DFT results

We ran r2SCAN+rVV10 on ThTe<sub>4</sub> (P2<sub>1</sub>/m, No. 11) and found that its density is 6.43 g/cm³ and its cohesive energy is 4.13 eV/atom.
We ran r2SCAN+U+rVV10 on Sr<sub>2</sub>NiF<sub>6</sub> (P2<sub>1</sub>/c, No. 14) and found that its density is 5.07 g/cm³ and its energy above competing phases is 8 meV/atom.
When cesium aluminum tungstate (P-3m1, No. 164) is calculated with DFT-r2SCAN, the density is 4.95 g/cm³, the energy above competing phases is 23 meV/atom and the cohesive energy is 6.14 eV/atom.
We ran DFT-r2SCAN on HfTa<sub>2</sub>C<sub>3</sub> (Immm, No. 71) and found that its density is 13.87 g/cm³, its energy above competing phases is 4 meV/atom, its cohesive energy is 8.37 eV/atom and its states at Fermi level is 0.26 per eV per atom.
When KFe8Sc15S32 (R-3m) is calculated with DFT-r2SCAN, the density is 3.10 g/cm³, the energy above competing phases is 71 meV/atom and the cohesive energy is 5.07 eV/atom.
When ScAs5O14 (P21) is calculated with DFT-r2SCAN, the density is 3.77 g/cm³, the energy above competing phases is 33 meV/atom and the cohesive energy is 4.46 eV/atom.
We ran DFT-r2SCAN on hexagonal ZnCo₃B₂ (P6/mmm) and found that its density is 7.52 g/cm³, its energy above competing phases is 204 meV/atom, its cohesive energy is 4.68 eV/atom and its states at Fermi level is 0.28 per eV per atom.
We ran DFT-r2SCAN on Sr2CrRuO8 (I-4m2) and found that its density is 3.94 g/cm³, its energy above competing phases is 20 meV/atom and its cohesive energy is 5.17 eV/atom.